Computed values

DFT-PBE run on orthorhombic CaCuOTe in Pmmm finished: density of states within about 0.2 eV of the Fermi energy = 0.455 states/eV per atom, average electron speed at the Fermi level = 3.787 10⁵ m/s
WC run on S2Ta, two-dimensional structure finished: density of states within about 0.2 eV of the Fermi energy = 0.737 states/eV per atom
DFT-PBE run on orthorhombic CuO2Sr finished: density of states within about 0.2 eV of the Fermi energy = 0.177 states/eV per atom
WC run on tetragonal Pd2Zn3 in P4/mmm, on the lattice of Pd2Cu3 finished: density of states within about 0.2 eV of the Fermi energy = 0.271 states/eV per atom
DFT (r2SCAN) run on monoclinic HfNb3Si4 in Pm finished: density of states within about 0.2 eV of the Fermi energy = 0.487 states/eV per atom
DFT-PBEsol run on tetragonal In3Ni in P4/mmm (remark: doubtful) finished: density of states within about 0.2 eV of the Fermi energy = 0.499 states/eV per atom
DFT-PBE run on tetragonal AgTi2 in I4/mmm, on the lattice of Zr2Ag (remark: doubtful) finished: density of states within about 0.2 eV of the Fermi energy = 0.741 states/eV per atom
DFT (r2SCAN) run on rhombohedral AgAlTe2 in R3m, on the lattice of AgGaTe2 finished: density of states within about 0.2 eV of the Fermi energy = 0.341 states/eV per atom, average electron speed at the Fermi level = 6.523 10⁵ m/s
DFT (r2SCAN) run on Ag2In in Cm, +2.4% biaxial strain in the (001) plane, other dimensions held finished: density of states within about 0.2 eV of the Fermi energy = 0.238 states/eV per atom, energy difference ΔE with respect to the unstrained lattice = 11.71 meV/atom, mean in-plane stress (negative in compression) = 3.777 GPa
DFT-PBEsol run on hexagonal CGeSn2 in P63mc, +1% biaxial strain in the (0001) plane finished: density of states within about 0.2 eV of the Fermi energy = 0.201 states/eV per atom, energy difference ΔE with respect to the unstrained lattice = 1.753 meV/atom, mean in-plane stress (negative in compression) = 1.377 GPa
DFT (LDA) run on monoclinic Ni3Sn4 in C2/m, -3% biaxial strain in the (100) plane, other dimensions held finished: density of states within about 0.2 eV of the Fermi energy = 0.351 states/eV per atom, energy difference ΔE with respect to the unstrained lattice = 31.46 meV/atom, mean in-plane stress (negative in compression) = -10.70 GPa
DFT-PBE run on monoclinic CoGeNi3Si3 in Pm, +1% biaxial strain in the (001) plane (remark: doubtful: the average over energy may be far from the value at the Fermi level itself, and can even change the other way) finished: density of states within about 0.2 eV of the Fermi energy = 0.290 states/eV per atom
PBE+D3(BJ) run on tetragonal Hg2P2Pb in P-4m2, at 6 GPa finished: density of states within about 0.2 eV of the Fermi energy = 0.443 states/eV per atom
rev-vdW-DF2 run on VSnSe4 in P-3m1 finished: density of states within about 0.2 eV of the Fermi energy = 0.445 states/eV per atom, DOS spin polarization near E_F = 68.29 %, maximum site-projected spin moment = 1.288 μB
DFT-PBE run on tetragonal NbO6Sr2Ti in P4/mmm, +1% biaxial strain in the (001) plane finished: density of states within about 0.2 eV of the Fermi energy = 0.202 states/eV per atom
DFT-PBEsol run on γ-AlTi finished: density of states within about 0.2 eV of the Fermi energy = 0.914 states/eV per atom, average electron speed at the Fermi level = 3.686 10⁵ m/s